Simulation summary

Cu2AuAgLa4Se8 in #3 by SevenNet-0 (machine-learned potential) (remark: doubtful: the cell and its end members may not have kept one structure) => energy of mixing ΔE_mix (reference states: La2AuCuSe4 and La2AgCuSe4, both in space group Pma2) 0.717 meV atom⁻¹
SnZnO3 in #12 by DFT (LDA) (remark: doubtful) => hole effective mass (harmonic mean over directions) 2.748 m_0